First-principles data

We ran r2SCAN+rVV10 on formerly bare NbN(100) after exchanging 2.6 N per nm² for Cl at 3 Cl per N (A = 0.78 nm² per surface cell) and found that its mean QTAIM (Bader) atomic charge of added Cl bonded to 1 Nb is -0.53 e and its mean Cl-Nb bond length for added chlorine bonded to 1 Nb is 2.323 Å.
We ran r2SCAN+rVV10 on TiN(100) slab, initially bare, with S surface coverage of 16.8 atoms per square nanometre (A = 0.71 nm² per surface cell) (remark: a rebuilt layer, which a real surface needn't reach; the slab may be too thin) and found that its mean QTAIM (Bader) atomic charge of added S bonded to 4 Ti is -1.03 e and its mean S-Ti bond length for added sulfur bonded to 4 Ti is 2.532 Å.
We ran r2SCAN+rVV10 on initially clean Cu2O(111) with 4.8 adsorbed HBr molecules per nm² (A = 1.24 nm² per surface cell) (remark: a rebuilt layer, which a real surface needn't reach) and found that its mean QTAIM (Bader) atomic charge of added Br bonded to 1 Cu is -0.53 e and its mean Br-Cu bond length for added bromine bonded to 1 Cu is 2.219 Å.
When initially clean Rh(111) after adsorption of 16.1 O atoms per nm² (A = 0.75 nm² per surface cell) is calculated with r2SCAN+rVV10 (remark: r2SCAN+rVV10's magnetism here may be an artefact), the average Bader charge of added O at an fcc hollow site, bonded to 3 Rh is -0.69 e and the mean O–Rh bond distance for O adsorbed in an fcc hollow and coordinated to 3 Rh is 1.932 Å.
When initially bare bixbyite Y2O3(111), after adsorbing 9.3 HCl per nm² (1.94 nm² cell) is calculated with r2SCAN+rVV10 (remark: a rebuilt layer, which a real surface needn't reach), the mean QTAIM (Bader) atomic charge of added Cl bonded to 3 Y is -0.76 e and the mean Cl-Y bond length for added chlorine bonded to 3 Y is 2.791 Å.
We ran r2SCAN+rVV10 on anatase TiO2(001), initially bare, in which S has replaced 3.1 O nm⁻² (A = 1.28 nm² per surface cell) (remark: the starting surface has a lower form) and found that its mean QTAIM (Bader) atomic charge of added S bonded to 2 Ti is -0.95 e and its mean S-Ti bond length for added sulfur bonded to 2 Ti is 2.365 Å.
When InP(110) slab, initially bare, with Br surface coverage of 1.4 atoms per square nanometre (A = 1.47 nm² per surface cell) is calculated with r2SCAN+rVV10, the mean QTAIM (Bader) atomic charge of added Br bonded to 1 P is -0.37 e and the mean Br-P bond length for added bromine bonded to 1 P is 2.249 Å.
When initially clean Ir(100) after adsorption of 10.2 F atoms per nm² (A = 1.18 nm² per surface cell) is calculated with r2SCAN+rVV10, the mean QTAIM (Bader) atomic charge of added F bonded to 2 Ir is -0.57 e and the mean F-Ir bond length for added fluorine bonded to 2 Ir is 2.081 Å.
When HF-covered hexagonal La2O3(0001) (7.5 HF per nm², starting from the bare surface) (A = 1.20 nm² per surface cell) is calculated with r2SCAN+rVV10 (remark: a rebuilt layer, which a real surface needn't reach), the mean QTAIM (Bader) atomic charge of added H bonded to 1 O is 0.53 e and the mean H-O bond length for added hydrogen bonded to 1 O is 0.961 Å.
When formerly bare GaN(10-10) after exchanging 1.0 N per nm² for Br at 3 Br per N (A = 0.99 nm² per surface cell) is calculated with r2SCAN+rVV10, the mean QTAIM (Bader) atomic charge of added Br bonded to 1 Ga is -0.54 e and the mean Br-Ga bond length for added bromine bonded to 1 Ga is 2.301 Å.
We ran r2SCAN+rVV10 on a reconstructed α-cristobalite SiO2(101) with NH2, after replacing 4.9 NH2 per nm² by F (A = 1.63 nm² per surface cell) (remark: a rebuilt layer, which a real surface needn't reach; the surface is metastable, as it has a lower form) and found that its mean QTAIM (Bader) atomic charge of added F bonded to 1 Si is -0.86 e and its mean F-Si bond length for added fluorine bonded to 1 Si is 1.567 Å.
We ran r2SCAN+rVV10 on 3.9 HCl nm⁻² on initially bare Si(111) with the (2×2) adatom–rest-atom reconstruction (A = 1.53 nm² per surface cell) (remark: a rebuilt layer, which a real surface needn't reach) and found that its mean QTAIM (Bader) atomic charge of added Cl bonded to 1 Si is -0.77 e and its mean Cl-Si bond length for added chlorine bonded to 1 Si is 2.079 Å.
We ran r2SCAN+rVV10 on initially bare Ag(111), after adsorbing 13.9 H per nm² (0.86 nm² cell) and found that its average Bader charge of added H at an fcc hollow site, bonded to 3 Ag is -0.20 e and its mean H–Ag bond distance for H adsorbed in an fcc hollow and coordinated to 3 Ag is 1.863 Å.
We ran r2SCAN+rVV10 on GaAs(110) slab, initially bare, with F surface coverage of 4.4 atoms per square nanometre (A = 1.35 nm² per surface cell) (remark: a rebuilt layer, which a real surface needn't reach) and found that its mean QTAIM (Bader) atomic charge of added F bonded to 2 Ga is -0.78 e and its mean F-Ga bond length for added fluorine bonded to 2 Ga is 1.934 Å.
When hydroxylated m-ZrO2(001) (7.5 bridging OH nm⁻²) after exchange of 7.5 OH nm⁻² for Cl (A = 1.07 nm² per surface cell) is calculated with r2SCAN+rVV10, the mean QTAIM (Bader) atomic charge of added Cl bonded to 2 Zr is -0.68 e and the mean Cl-Zr bond length for added chlorine bonded to 2 Zr is 2.634 Å.
We ran r2SCAN+rVV10 on ZrN(100) slab, initially bare, with Cl surface coverage of 1.2 atoms per square nanometre (A = 0.84 nm² per surface cell) and found that its mean QTAIM (Bader) atomic charge of added Cl bonded to 1 Zr is -0.76 e and its mean Cl-Zr bond length for added chlorine bonded to 1 Zr is 2.484 Å.
When 14.4 O per nm² adsorbed on fully H-capped Ge(111) (one H on every topmost Ge) (A = 1.25 nm² per surface cell) is calculated with r2SCAN+rVV10 (remark: a rebuilt layer, which a real surface needn't reach), the mean QTAIM (Bader) atomic charge of added O bonded to 2 Ge is -1.28 e and the mean O-Ge bond length for added oxygen bonded to 2 Ge is 1.775 Å.
We ran r2SCAN+rVV10 on C54-TiSi2(001), restructured from the clean surface, after adsorbing 11.5 Br per nm² (A = 1.57 nm² per surface cell) (remark: a rebuilt layer, which a real surface needn't reach) and found that its mean QTAIM (Bader) atomic charge of added Br bonded to 2 Ti is -0.59 e and its mean Br-Ti bond length for added bromine bonded to 2 Ti is 2.589 Å.
When a rearranged form of fluorinated α-Al2O3(1-102), with terminal F and bridging F, after replacing 1.6 O per nm² by 2 F each (A = 1.22 nm² per surface cell) is calculated with r2SCAN+rVV10 (remark: a rebuilt layer, which a real surface needn't reach), the mean QTAIM (Bader) atomic charge of added F bonded to 1 Al is -0.86 e and the mean F-Al bond length for added fluorine bonded to 1 Al is 1.631 Å.
We ran r2SCAN+rVV10 on initially bare rutile SnO2(110), after adsorbing 2.3 HF per nm² (1.29 nm² cell) (remark: sensitive to the slab's thickness) and found that its mean QTAIM (Bader) atomic charge of added H bonded to 1 O is 0.65 e and its mean H-O bond length for added hydrogen bonded to 1 O is 0.981 Å.
When H-capped 4H-SiC(000-1) with 1.0 H per nm² swapped for I (one H on every top C before exchange) (A = 0.98 nm² per surface cell) is calculated with r2SCAN+rVV10 (remark: on the hexagonally stacked one of this polytype's two terraces), the mean QTAIM (Bader) atomic charge of added I bonded to 1 C is -0.05 e and the mean I-C bond length for added iodine bonded to 1 C is 2.192 Å.
We ran r2SCAN+rVV10 on AlN(0001) with 75% of the surface Al atoms terminated by OH and 25% by H2O, after adsorption of 1.0 HF/nm² (A = 1.00 nm² per surface cell) (remark: a rebuilt layer, which a real surface needn't reach; the polar slab has an unscreened field; the starting surface has a lower form) and found that its mean QTAIM (Bader) atomic charge of added F bonded to 1 Al is -0.88 e and its mean F-Al bond length for added fluorine bonded to 1 Al is 1.668 Å.
When initially bare Nb(110), after adsorbing 1.1 I per nm² (0.92 nm² cell) is calculated with r2SCAN+rVV10, the mean QTAIM (Bader) atomic charge of added I bonded to 4 Nb is -0.58 e and the mean I-Nb bond length for added iodine bonded to 4 Nb is 3.029 Å.
When hydroxylated MgO(111), with 13.1 bridging OH per nm², after replacing 6.6 OH per nm² by F (0.92 nm² cell) is calculated with r2SCAN+rVV10, the mean QTAIM (Bader) atomic charge of added F bonded to 3 Mg is -0.92 e and the mean F-Mg bond length for added fluorine bonded to 3 Mg is 1.981 Å.